## In3AuBa (space group I4mm), neutral missing indium atom (5-fold site), 25-atom supercell, referenced to the pure elements
PET-MAD-S 1.6 (machine-learned potential) results
ΔE_f: 1.32 eV